Simulation summary

Li6NiZn2Si3 in P63/mcm | a learned potential, on a structure that the potential relaxed and DFT didn't | volume after relaxation with a machine-learning interatomic potential instead of DFT: 15.15 Å^3/atom | MLFF formation energy E_form of the MLFF-optimised structure without DFT re-optimisation: -0.253 eV/atom | ΔE_MLIP vs. competing phases (MLIP-relaxed, not DFT-relaxed): 66 meV/atom
Pd₃Ga₂Al₃Si in Imm2 | r²SCAN | calculated density: 6.24 g/cc | energy above the convex hull of competing phases: 90 meV/atom | cohesion energy: 4.24 eV/atom | DOS at EF: 0.33 per eV per atom